Calculated properties

DFT (r2SCAN) gives LaFeN3 (P-1) a DOS(E_F) of 0.074 per eV per atom.

DFT (r2SCAN) gives NdCo4B4 (P42/n) a DOS(E_F) of 0.42 per eV per atom.

DFT (r2SCAN) gives ScTi2NiCu2Al3 (Amm2) a DOS(E_F) of 0.59 per eV per atom.

DFT (r2SCAN) gives Fe2PtAu (Pmmm) a DOS(E_F) of 0.49 per eV per atom.

DFT (r2SCAN) predicts that AuPt3Th4 (Imm2, orthorhombic) has a DOS(E_F) of 0.64 per eV per atom.

r2SCAN+rVV10 gives Sr3RhSb3 (C2/m) a DOS(E_F) of 0.44 per eV per atom.

DFT (r2SCAN) gives Ca2Sn4Y3 (P21/c, monoclinic) a DOS(E_F) of 0.29 per eV per atom.

DFT (r2SCAN) gives AlFe (R-3m, rhombohedral) a DOS(E_F) of 0.57 per eV per atom.

DFT (r2SCAN) predicts that CSi2ThV2 (P4/mmm, tetragonal) has a DOS(E_F) of 0.55 per eV per atom.

DFT (r2SCAN) gives Gd2Ge4Ti3 (Pnma, orthorhombic) a DOS(E_F) of 0.50 per eV per atom.

DFT (r2SCAN) gives Ba2AuIn7 (P-4m2) a DOS(E_F) of 0.34 per eV per atom.

DFT (r2SCAN) predicts that As4Ir3La2Pt (P-4m2, tetragonal) has a DOS(E_F) of 0.46 per eV per atom.

DFT (r2SCAN) gives BIrLaRh2 (P4/mmm, tetragonal) a DOS(E_F) of 0.61 per eV per atom.

DFT (r2SCAN) gives CrMnN2 (P63/mmc, hexagonal) a DOS(E_F) of 0.24 per eV per atom.

DFT (r2SCAN) predicts that ZrTi2Ni4P4 (Pm) has a DOS(E_F) of 0.21 per eV per atom.

DFT (r2SCAN) gives Au6BiSn (Pmm2, orthorhombic) a DOS(E_F) of 0.32 per eV per atom.